Calculated properties

compound & system & theory & remark & result \\
\hline
reaction Ru(dmpd)2* → Ru(dmpd)* + dmpd* on Ru(10-11) & dmpd: 2,4-dimethylpentadienyl & harmonic transition-state theory on r2SCAN+rVV10//rev-vdW-DF2 & the same calculation in rev-vdW-DF2 missed its lab check on barriers; the path may rise further; only an estimate, as no saddle converged & log10 of the forward rate constant in s⁻¹ (200 °C) 10.7; log10 of the forward rate constant in s⁻¹ (300 °C) 11.0; log10 of the forward rate constant in s⁻¹ (400 °C) 11.2; log10 of the backward rate constant in s⁻¹ (300 °C, per site at unit coverages) -31.5; log10 of the reaction probability per collision from the gas (300 °C) 0.0 \\
CH2CHO* + O* -> CHCHO* + OH* on Mo (321) & - & harmonic transition-state theory on r2SCAN+rVV10//rev-vdW-DF2 & the same calculation in rev-vdW-DF2 missed its lab check on barriers & log10 of the forward rate constant in s⁻¹ (200 °C, per site at unit coverages) -1.3; log10 of the forward rate constant in s⁻¹ (300 °C, per site at unit coverages) 1.2; log10 of the forward rate constant in s⁻¹ (400 °C, per site at unit coverages) 3.0; log10 of the backward rate constant in s⁻¹ (300 °C, per site at unit coverages) 3.5 \\